Computed values

Within rVV10, substitutional cobalt (CoSi) in BC8 Si (substituted fraction x = 1/64) is found to have a calculated E<sub>LUMO</sub> − E<sub>HOMO</sub> of 0.000 eV.
A tin substitutional on titanium (SnTi) in Ti<sub>2</sub>Ag (space group I4/mmm) (substituted fraction x = 1/18) was studied in LDA, where its D(E) averaged from about 0.4 eV below to about 0.4 eV above E<sub>F</sub> equals 0.843 states/eV per atom.
the Pt<sub>2</sub>SnBi (11-20) surface (space group P-6m2) (6.4 Å thick layer) was studied in AM05 (remark: doubtful: it includes the strain energy of another functional's geometry), where its surface energy per unit area equals 1.04 J m-2.
Within PET-OMat-S (machine-learned potential), the Mg<sub>2</sub>NiSi (11-20) surface (space group P6<sub>3</sub>/mmc) (4.1 Å thick layer) is found to have a surface energy per unit area of 1.02 J m-2.
Within r2SCAN+SOC, a tellurium substitutional on selenium (TeSe) in Rh<sub>2</sub>AgSe<sub>4</sub> (space group I4<sub>1</sub>/amd) (substituted fraction x = 1/16) (remark: doubtful: it includes the strain energy of another functional's geometry) is found to have a substitution energy of 0.19 eV.
Within HSE12, the CoCr<sub>2</sub>Te<sub>4</sub> (110) surface (space group C2/m) (11.2 Å thick layer) is found to have a D(E) averaged from about 0.2 eV below to about 0.2 eV above E<sub>F</sub> of 0.246 states/eV per atom, a degree of spin polarisation around E<sub>F</sub> of 47.06 % and a maximum local spin moment of 3.704 μB.
Within r2SCAN, the (11-20) surface of AgCrTe2 (space group R-3m) (7.9 Å film) is found to have an electron affinity (EA) of 5.04 eV.
Within WC, Au<sub>3</sub>Sn<sub>2</sub>Bi (space group P2<sub>1</sub>/m) is found to have a D(E) averaged from about 0.4 eV below to about 0.4 eV above E<sub>F</sub> of 0.410 states/eV per atom.
Mn<sub>3</sub>FeB<sub>4</sub> (space group Pm) was studied in MACE-MPA-0 (machine-learned potential), where its bulk modulus K equals 219 GPa.
Within r2SCAN, SrPdAg<sub>4</sub> (space group P-6m2) is found to have an a-axis length of 5.625 Å and a length of lattice vector c of 4.560 Å.
Within WC, Ta<sub>3</sub>W<sub>5</sub> (space group R32) is found to have a D(E) averaged from about 0.4 eV below to about 0.4 eV above E<sub>F</sub> of 0.770 states/eV per atom.
the RhNiSi<sub>4</sub> (11-20) surface (space group R-3m) (7.8 Å thick layer) was studied in PET-OMat-S (machine-learned potential), where its surface energy per unit area equals 1.21 J m-2.